TaW₂Mo (space group Pmma, orthorhombic), (001) face; r2SCAN meta-GGA; work function Φ: 4.64 eV
Th3Pt4 (space group R-3), (14-50) surface; r2SCAN meta-GGA; work function Φ: 3.33 eV
cubic Laves phase CuBe₂, (331) face; r2SCAN meta-GGA; work function Φ: 4.44 eV
Hf₂AlN MAX phase (space group P6₃/mmc, hexagonal), (10-11) face; r2SCAN meta-GGA; work function Φ: 3.97 eV
Ni₈Si (space group I4/mmm, tetragonal), (301) face; r2SCAN meta-GGA; work function Φ: 4.98 eV
Hg2Mn2O7 (space group Fd-3m), (211) surface; r2SCAN meta-GGA; work function Φ: 6.48 eV
TiZnGa₂ (space group Pmma, orthorhombic), (012) face; r2SCAN meta-GGA; work function Φ: 4.49 eV
Mo₃Ni₂₀B₆ (space group Fm-3m, cubic), (111) face, spin-paired calculation; DFT (PBEsol); work function Φ: 5.09 eV
Pt₈Zn (space group I4/mmm, tetragonal), (100) face; r2SCAN meta-GGA; work function Φ: 5.19 eV
Cu₇Ag (space group Pmmm, orthorhombic), (014) face; r2SCAN meta-GGA; work function Φ: 4.78 eV
Ti₂TcSi₂ (space group P4/mbm, tetragonal), (111) face; r2SCAN meta-GGA; work function Φ: 4.35 eV
LiRhAl₂ (space group Fm-3m, cubic), (110) face; r2SCAN meta-GGA; work function Φ: 4.22 eV
ErScNi (space group Pnma, orthorhombic), (001) face, spin-paired calculation; r2SCAN meta-GGA; work function Φ: 2.71 eV
Ba₂Gd₅Te₇ (space group I4/mmm, tetragonal), (001) face; r2SCAN meta-GGA; work function Φ: 1.76 eV
MgTiPt₂ (space group Fm-3m, cubic), (331) face; DFT (PBEsol); work function Φ: 4.18 eV
GdAl (space group Pbcm, orthorhombic), (131) face; r2SCAN meta-GGA; work function Φ: 3.62 eV
Lu₄Pd₃ (space group I4/mmm, tetragonal), (107) face; r2SCAN meta-GGA; work function Φ: 3.38 eV
CsB₂C₄N (space group Amm2, orthorhombic), (100) face; r2SCAN+rVV10; work function Φ: 1.25 eV
Cs₂Zn₁₃Al₂ (space group P321, trigonal), (0001) face; r2SCAN+rVV10; work function Φ: 2.46 eV
WMo₂Ni₃Pd₃ (space group Pbcm, orthorhombic), (001) face, spin-paired calculation; r2SCAN meta-GGA; work function Φ: 4.89 eV
TbNiSiH₂ (space group P6₃/mmc, hexagonal), (10-13) face, spin-paired calculation; r2SCAN meta-GGA; work function Φ: 3.75 eV
MgAu₂Ga (space group P6₃/mmc, hexagonal), (11-22) face; r2SCAN meta-GGA; work function Φ: 4.23 eV
SnTe3 (space group C2/m), (20-1) surface; r2SCAN+rVV10; work function Φ: 4.64 eV
Co₂Rh (space group Cmcm, orthorhombic), (010) face; r2SCAN meta-GGA; work function Φ: 4.76 eV